Simulation summary

crystal & space group & theory & net moment [μB per atom] \\
\hline
CeTc$_{4}$P$_{2}$ & Cmmm, No. 65 & r²SCAN & 0.00 \\
ordered Ge$_{0.5}$Si$_{0.5}$O$_{2}$ & P3$_{1}$21, No. 152 & r²SCAN+rVV10 & 0.00 \\